With r²SCAN, we obtain for F8Hg2Ir (C2/m, No. 12) a mean Bader charge (Hg) of 1.40 e, a mean Bader charge (Ir) of 2.19 e and a mean Bader charge (F) of -0.63 e.
Calculations on Fe8WZr3 (R3m, No. 160) with r2SCAN + spin-orbit coupling yield an orbital moments (spins along c, W) of -0.172 μB and an orbital moments (spins along a, W) of -0.200 μB.
Calculations on C on O's site in BiBO3 (P21/c) (site 4e at 0.43 0.61 0.33, in the growth that favours it most) with r2SCAN with HSE06 band edges yield a formation energy with Fermi level at valence band top (charge +3) of 0.25 eV.
With HSE06, we obtain for interstitial H in MgBeSn2As4 (I-4) a transition level above valence band (+1/-1) of 0.92 eV and a transition level below conduction band (+1/-1) of 0.35 eV.
With G0W0 from r2SCAN, plus r2SCAN's shift by spin-orbit coupling, we obtain for La2O2Te (I4/mmm) (on the r2SCAN structure) a calculated least direct gap of 3.28 eV.
Calculations on a lead iodide/hafnium nitride iodide van der Waals heterostructure with HSE06 with a spin-orbit shift yield a calculated lower sheet's gap of 1.367 eV and a calculated upper sheet's gap of 2.450 eV.
Calculations on AlNi14Zn (Amm2, No. 38) with r2SCAN + spin-orbit coupling yield an orbital moments (spins along c, Al) of -0.001 μB and an orbital moments (spins along b, Al) of -0.002 μB.
With r2SCAN with HSE06's shift, we obtain for a-Te0.7Sb0.16Se0.14 a calculated Tauc gap of 0.723 eV.
Calculations on I2O6Zn (P21, No. 4) with r²SCAN yield an electron polaron mass of 2.5 m_e.
With r2SCAN+rVV10 with HSE06 band edges, we obtain for potassium azide (112) covered by iron diselenide (101) a valence offset (film less substrate) of 1.65 eV and a conduction offset (film less substrate) of -2.32 eV.
Calculations on AgCl6NaOs (P-31c, No. 163) with r²SCAN yield a field gradient's asymmetry (Na) of 0.36, a field gradient Vzz (Ag) of -2.39 ×10²¹ V/m² and a field gradient's asymmetry (Ag) of 0.35.
With HSE06, we obtain for the N_O–V_Al pair in rhombohedral AlLaO3 (R-3c, No. 167) a metastable transition level above valence band (+3/+2) of 1.20 eV, a metastable transition level below conduction band (+3/+2) of 4.26 eV, a metastable transition level above valence band (+1/0) of 2.82 eV, a metastable transition level below conduction band (+1/0) of 2.65 eV, a metastable transition level above valence band (0/-1) of 2.44 eV and a metastable transition level below conduction band (0/-1) of 3.03 eV.
Calculations on the Y_Ba defect in AlBa3F9 (Pnma, No. 62) (Wyckoff position 4c at (0.17, 0.25, 0.54)) with r2SCAN with HSE06 band edges (remark: further charges may be stable) yield a transition level below conduction band (-2/-3) of 0.40 eV.
With r²SCAN, we obtain for AlN (R3m) (remark: signs depend on the cell's orientation) an electrons' part of the Pockels coefficient (r33) of -0.33 pm/V, an electrons' part of the Pockels coefficient (r13) of -0.04 pm/V and an electrons' part of the Pockels coefficient (r51) of -0.04 pm/V.
Calculations on ε-MoO3 with r2SCAN+rVV10 yield a rms displacement at 298 K (Mo, a) of 0.062 Å, a rms displacement at 298 K (Mo, b) of 0.057 Å, a rms displacement at 298 K (Mo, c) of 0.086 Å, a rms displacement at 298 K (O, a) of 0.093 Å, a rms displacement at 298 K (O, b) of 0.095 Å and a rms displacement at 298 K (O, c) of 0.104 Å.
Calculations on As vacancy in MgHgSn2As4 (I-4) with HSE06 yield a transition level above valence band (+1/0) of 0.31 eV and a transition level below conduction band (+1/0) of 0.15 eV.